{"compound": "RbGdO₂", "space_group": "R3̄m, rhombohedral", "system": "(112̄0) surface plane, film 3.5 angstroms in thickness", "method": "DFT (r2SCAN)", "magnetic moment [μB/atom]": 1.75}
{"compound": "FePd5", "space_group": "Cmmm", "system": "(010) surface, 5.7 Å film", "method": "DFT-PBEsol", "⟨dNN⟩ [Å]": 2.649, "vertical distance between the film's topmost and bottommost nuclei [Å]": 3.670, "minimum nearest-neighbour distance [Å]": 2.645}
{"compound": "YRhBi2", "space_group": "C2/m", "method": "DFT-PBEsol", "minimum nearest-neighbour distance [Å]": 2.759}
{"compound": "Ni₃SiGe₃", "space_group": "Cm, monoclinic", "method": "DFT (r2SCAN)", "calculated VBM–CBM gap [eV]": 0.00}
{"compound": "Zr₄Co₇Ge₆", "space_group": "Im3̄m, cubic", "method": "vdW-DF2", "D(E) averaged from about 0.4 eV below to about 0.4 eV above EF [states/eV per atom]": 0.583}
{"compound": "ErCu₂In", "space_group": "Fm3̄m, cubic", "method": "PBEsol+U+SOC", "D(E) averaged from about 0.2 eV below to about 0.2 eV above EF [states/eV per atom]": 0.344, "maximum site-projected spin moment [μB]": 2.859, "largest orbital moment magnitude on any atom [μB]": 3.406}
{"compound": "Sn₅PbO₈", "space_group": "P1̄, triclinic", "method": "r2SCAN+rVV10", "hole effective mass (harmonic mean over directions) [m_0]": 0.846, "E_mix (ref. Sn₃O₄ and Pb₃O₄, both P21/c) [meV/atom]": 108.8}
{"compound": "CsRb3OBr2", "space_group": "Immm", "method": "MACE-MPA-0 (machine-learned potential)", "atomic volume [Å³/atom]": 39.5}